Calculations on a neutral vanadium-site vacancy (v_V) in PdV2 (space group Fd-3m) (Pd-rich case, periodic cell with 24 atoms) with MACE-MPA-0 (machine-learned potential) yield a formation energy of 0.58 eV.
With DFT (r2SCAN), we obtain for Zn6Cd6S9Te2Se (space group P31m) a volume of 24.2 Å³ per atom.
Calculations on a neutral Ir vacancy in IrRh2NiAl4 (space group R-3m) (32-atom cell, from the pure elements) with SevenNet-l3i5 (machine-learned potential) yield a formation energy of 1.57 eV.
Calculations on neutral antisite hafnium on the aluminum sublattice (Hf_Al) in Al2GaHf (space group I4/mmm) (simulation box of 36 atoms) with DFT (PBEsol) yield a density of states within about 0.4 eV of the Fermi level of 0.340 states/eV per atom.
With r²SCAN+D3(BJ), we obtain for selenium replacing chlorine (Se_Cl) (site 2 of 2) in InClBr2 (space group P1) (1 out of 8) a lattice constant a of 6.609 Å, a lattice constant b of 6.650 Å, a lattice constant c of 6.682 Å, a mean distance from the doped site to its 2 nearest neighbours of 2.677 Å and a change in volume per atom of 0.305 %.
With hybrid DFT (HSE06), we obtain for a neutral oxygen-site vacancy (V_O) (next to 2 Fe) in Fe2HfBa3O9 (space group P-3m1) (simulation box of 30 atoms) a theoretical widest gap near the Fermi level of 0.597 eV, a theoretical gap between filled and empty levels of 0.000 eV, a net spin moment of the cell of 18 μB and a largest spin moment on one atom of 3.998 μB.
Calculations on Ag2MgGeS4 (space group I-4) with HSEsol yield a theoretical widest gap near the Fermi level of 2.386 eV and a theoretical gap between filled and empty levels of 2.386 eV.
With DFT (r2SCAN), we obtain for neutral antisite silver on the tellurium sublattice (Ag_Te) (next to 4 Ni) in Ni5AgTe8 (space group I-4m2) (simulation box of 28 atoms) a density of states within about 0.4 eV of the Fermi level of 0.559 states/eV per atom.
With TM, we obtain for Cr3WZr2 (space group R-3m) a theoretical band gap of 0.00 eV.
Calculations on a (110) slab of Ag5Pt3 (space group P4/mmm) (9.9 Å thick film) with DFT (PBEsol) yield a density of states within about 0.2 eV of the Fermi level of 0.694 states/eV per atom.
With DFT (PBEsol), we obtain for RbLiBr2 (space group P4/nmm) (remark: without LO-TO splitting) a highest zone-center phonon frequency of 369 cm⁻¹.
Calculations on Y3Rh (space group Pnma) with DFT (r2SCAN) yield a density of states within about 0.4 eV of the Fermi level of 1.048 states/eV per atom.
Calculations on Cu7Pt3 (space group P-1) with DFT (r2SCAN) yield a lattice constant a of 3.751 Å, a lattice constant b of 5.217 Å and a lattice constant c of 6.936 Å.
Calculations on a (110) slab of MnP-type PdSi (space group Pnma) (7.3 Å thick film) with DFT (PBEsol) yield a surface energy of 1.59 J/m².
Calculations on a (100) slab of Sn2CdTe3 (space group I4/mmm) (8.8 Å thick film) with OFR2 yield an electron affinity of 4.20 eV.
Calculations on antimony replacing sulfur (Sb_S) (site 5 of 6) in anorpiment (As2S3) (1 out of 24) with DFT (LDA) yield a theoretical gap between filled and empty levels of 0.191 eV.
With WC, we obtain for AuBa2P (space group R-3m) (remark: doubtful) a hole mass (harmonic mean over directions) of 1.056 m_e.
Calculations on a neutral arsenic self-interstitial (As_i) in ZnBa2NAs (space group P2_1/m) (simulation box of 30 atoms) with DFT (r2SCAN) yield a largest shift of a host atom of 1.609 Å.
With LAK, we obtain for PdK2H6 (space group Fm-3m) a volume of 14.9 Å³ per atom.
With r²SCAN+rVV10, we obtain for double perovskite OsCoSr2O6 (space group I4/m) a net magnetic moment of 0.52 μB per atom.
Calculations on a (11-20) slab of VNb2HfN4 (space group P3m1) (4.4 Å thick film) with DFT (r2SCAN) yield a work function of 3.90 eV.
Calculations on a (110) slab of ordered La2AsTe0.5S0.5 (space group Imma) (6.1 Å thick film) with DFT (r2SCAN) yield a surface energy of 0.59 J/m².
Calculations on V2TaHfGe2 (space group P4mm) with DFT (r2SCAN) yield a lattice constant a of 3.627 Å and a lattice constant c of 7.173 Å.
Calculations on F substituting for O (next to 2 Fe and 2 Ti) in FeTi2O5 (space group P-1) (1 in 20) with DFT (PBEsol) (remark: doubtful: it relaxed to a cell whose proportions differ from the given one's by over 8%) yield a net spin moment of the cell of 0.543 μB and a largest spin moment on one atom of 3.342 μB.
With DFT (PBEsol), we obtain for the (100) surface of CaCo2SiP (space group I4mm) (5.7 Å film) a surface energy of 1.85 J/m².
Calculations on a (010) slab of Sn5Se6 (space group C2/m) (18.4 Å thick film) with DFT (LDA) yield a density of states within about 0.2 eV of the Fermi level of 0.272 states/eV per atom.
With DFT (r2SCAN), we obtain for a (11-20) slab of ordered ZnS0.2Se0.6Te0.2 (space group R3m) (8.0 Å thick film) a surface energy of 0.35 J/m².
With DFT (r2SCAN), we obtain for a neutral phosphorus-site vacancy (V_P) (site 2 of 4) in ordered Ga0.5Al0.5BP2 (space group Pm) (64-atom supercell, elemental reference states) a formation energy of 3.89 eV.
With DFT (r2SCAN), we obtain for Ti2NbSi2 (space group P4/mbm) a density of states within about 0.4 eV of the Fermi level of 0.476 states/eV per atom.
Calculations on a (100) slab of CoIr2Ru (space group I4/mmm) (5.6 Å thick film) with DFT (PBEsol) (remark: doubtful: the cells may be in different spin or electronic states, so their differences needn't come from the stated change) yield a net magnetic moment of 0.03 μB per atom.
Calculations on a neutral bromine-site vacancy (V_Br) in Ba2F2BrI (space group P4mm) (simulation box of 24 atoms) with MS1 yield a theoretical widest gap near the Fermi level of 3.659 eV and a theoretical gap between filled and empty levels of 0.903 eV.
Calculations on a neutral tantalum self-interstitial (Ta_i) in RuTa3Se8 (space group Cm) (simulation box of 24 atoms) with r²SCAN+rVV10 yield a density of states within about 0.4 eV of the Fermi level of 0.383 states/eV per atom.